Computed values

MgKSbBr6 [P312, no. 149] / PBEsol / compression modulus: 13 GPa
Au2N4TeSe [P1, no. 1] / PET-OMat-S+D3(BJ) (machine-learned potential) (remark: doubtful: it relaxed to a cell whose proportions differ from the given one's by over 8%) / compression modulus: 9 GPa